Calculations on Mg(Al)-Mg(Al) in sapphire (aluminum(III) oxide) (charge 0, spin 1, about Ci symmetry, nucleus: O with 2 Al at 1.84 to 1.96 Å and 2 Mg at 2.01 to 2.25 Å, with the most spin, mean of 2 alike) with DD-PBE0 on HSE06 geometries yield an isotropic ¹⁷O hyperfine coupling a of -24.4 MHz, an axial ¹⁷O hyperfine coupling b (A∥ = a + 2b) of -59.9 MHz, a quadrupole coupling eQVzz/h of ¹⁷O of -14.1 MHz and a net spin on the atom (in its Voronoi cell) of 0.777 electrons.

Calculations on Mg(Zr)-Ta(Zr) in monoclinic zirconium(IV) oxide (charge 0, spin 1/2, about C1 symmetry, nucleus: O with 2 Zr at 2.02 Å and 1 Mg at 2.12 Å, 2.73 Å from the atom with the most spin) with PBEsol on HSE06 geometries (remark: this charge is never the stable one) yield an isotropic ¹⁷O hyperfine coupling a of -5.72 MHz, an axial ¹⁷O hyperfine coupling b (A∥ = a + 2b) of -12.6 MHz, a quadrupole coupling eQVzz/h of ¹⁷O of 1.40 MHz and a net spin on the atom (in its Voronoi cell) of 0.081 electrons.

With PBEsol on HSE06 geometries, we obtain for Fe(Ga)-Ge(Ga) in monoclinic gallium sesquioxide (charge +1, spin 5/2, on the Ga site with 4 O at a mean 1.84 Å and the Ga site with 6 O at a mean 2.00 Å, about C1 symmetry, nucleus: O with 2 Ga at 1.84 to 1.95 Å and 1 Fe at 1.93 Å, 1.93 Å from the atom with the most spin) an isotropic ¹⁷O hyperfine coupling a of -13.6 MHz, an axial ¹⁷O hyperfine coupling b (A∥ = a + 2b) of -2.31 MHz, a quadrupole coupling eQVzz/h of ¹⁷O of 3.82 MHz and a net spin on the atom (in its Voronoi cell) of 0.201 electrons.

Calculations on Sc(Hf)-Y(Zr) in ordered Hf0.5Zr0.5O2 (space group Pc, No. 7) (polar orthorhombic phase, Hf and Zr in alternate (001) planes, charge -1, spin 1/2, about C1 symmetry, nucleus: O with 1 Sc at 2.12 Å, 1 Hf at 2.17 Å and 1 Y at 2.37 Å, with the most spin) with r²SCAN on HSE06 geometries (remark: this charge is never the stable one; in a test radical the isotropic part was over 25% off the all-electron value) yield an isotropic ¹⁷O hyperfine coupling a of -84.8 MHz and an axial ¹⁷O hyperfine coupling b (A∥ = a + 2b) of -105 MHz.

With r²SCAN on HSE06 geometries, we obtain for P(Si)-Va(O) in hafnon (hafnium(IV) silicate) (charge 0, spin 1/2, about Cs symmetry, nucleus: O with 1 P at 1.64 Å and 2 Hf at 2.14 to 2.24 Å, 4.3 Å from the atom with the most spin, mean of 2 alike) (remark: this charge is never the stable one; in a test radical the isotropic part was over 25% off the all-electron value) an isotropic ¹⁷O hyperfine coupling a of -39.1 MHz and an axial ¹⁷O hyperfine coupling b (A∥ = a + 2b) of -4.83 MHz.

Calculations on Cu(Zn)-Na(Zn) in zincite (zinc monoxide) (charge -1, spin 1/2, about Cs symmetry, nucleus: O with 3 Zn at 1.96 to 1.98 Å and 1 Cu at 1.99 Å, 1.99 Å from the atom with the most spin) with PBEsol on HSE06 geometries yield an isotropic ¹⁷O hyperfine coupling a of -6.13 MHz, an axial ¹⁷O hyperfine coupling b (A∥ = a + 2b) of -8.39 MHz, a quadrupole coupling eQVzz/h of ¹⁷O of -0.97 MHz and a net spin on the atom (in its Voronoi cell) of 0.049 electrons.

Calculations on P(Si)-Va(O) in zircon-type ZrSiO4 (charge 0, spin 1/2, about Cs symmetry, nucleus: O with 1 Si at 1.63 Å and 2 Zr at 2.16 to 2.19 Å, 2.16 Å from the atom with the most spin) with DD-PBE0 on HSE06 geometries yield an isotropic ¹⁷O hyperfine coupling a of 7.67 MHz, an axial ¹⁷O hyperfine coupling b (A∥ = a + 2b) of -1.58 MHz, a quadrupole coupling eQVzz/h of ¹⁷O of -2.98 MHz and a net spin on the atom (in its Voronoi cell) of 0.061 electrons.

Calculations on the point defect Ir(i) in alpha-quartz silicon(IV) oxide (space group P3_221, No. 154) (charge +2, spin 1/2, about C1 symmetry, nucleus: O with 2 Si at 1.63 to 1.66 Å and 1 Ir at 2.47 Å, 2.47 Å from the atom with the most spin) with DD-PBE0 on HSE06 geometries yield an isotropic ¹⁷O hyperfine coupling a of -66.8 MHz, an axial ¹⁷O hyperfine coupling b (A∥ = a + 2b) of -9.52 MHz and a net spin on the atom (in its Voronoi cell) of 0.064 electrons.

With HSE06, we obtain for C(O)-La(Hf) in monoclinic hafnium(IV) oxide (charge -2, spin 1/2, on the O site with 4 Hf at a mean 2.20 Å, about C1 symmetry, nucleus: O with 3 Hf at 2.04 to 2.17 Å, 2.85 Å from the atom with the most spin) an isotropic ¹⁷O hyperfine coupling a of -12.2 MHz, an axial ¹⁷O hyperfine coupling b (A∥ = a + 2b) of -4.68 MHz, a quadrupole coupling eQVzz/h of ¹⁷O of -0.84 MHz, a field-gradient asymmetry η of 0.65, a net spin on the atom (in its Voronoi cell) of 0.032 electrons and a net s spin on the atom (in its PAW sphere) of 0.002 electrons.

With r²SCAN on HSE06 geometries, we obtain for Y(Ge)-Va(O) in quartz-type germanium(IV) oxide (charge 0, spin 1/2, about C1 symmetry, nucleus: O with 2 Ge at 1.72 to 1.76 Å, 5.28 Å from the atom with the most spin) (remark: this charge is never the stable one; in a test radical the isotropic part was over 25% off the all-electron value) an isotropic ¹⁷O hyperfine coupling a of -3.44 MHz and an axial ¹⁷O hyperfine coupling b (A∥ = a + 2b) of -1.15 MHz.

Calculations on the point defect Co(Y) in C-type yttrium sesquioxide (charge +2, spin 3, on the Y site with 6 O at a mean 2.28 Å, about C1 symmetry, nucleus: O with 1 Co at 1.85 Å and 3 Y at 2.41 to 2.48 Å, 1.85 Å from the atom with the most spin) with r²SCAN on HSE06 geometries (remark: a lower, rearranged state exists; in a test radical the isotropic part was over 25% off the all-electron value) yield an isotropic ¹⁷O hyperfine coupling a of -15.9 MHz and an axial ¹⁷O hyperfine coupling b (A∥ = a + 2b) of -2.58 MHz.

Calculations on the point defect Ga(Mg) in rock-salt magnesium monoxide (charge 0, spin 1/2, about Oh symmetry, nucleus: O with 6 Mg at 2.10 to 2.11 Å, 3.64 Å from the atom with the most spin, mean of 8 alike) with DD-PBE0 on HSE06 geometries (remark: this charge is never the stable one) yield an isotropic ¹⁷O hyperfine coupling a of -4.05 MHz, an axial ¹⁷O hyperfine coupling b (A∥ = a + 2b) of -0.23 MHz, a quadrupole coupling eQVzz/h of ¹⁷O of 0.01 MHz and a net spin on the atom (in its Voronoi cell) of 0.001 electrons.

Calculations on F(O)-Ga(Sn) in rutile tin(IV) oxide (space group P4_2/mnm, No. 136) (charge +1, spin 1/2, about Cs symmetry, nucleus: O with 1 Ga at 2.18 Å and 2 Sn at 2.20 to 2.21 Å, with the most spin) with PBEsol on HSE06 geometries yield an isotropic ¹⁷O hyperfine coupling a of -19.1 MHz, an axial ¹⁷O hyperfine coupling b (A∥ = a + 2b) of -69.0 MHz, a quadrupole coupling eQVzz/h of ¹⁷O of -3.25 MHz and a net spin on the atom (in its Voronoi cell) of 0.484 electrons.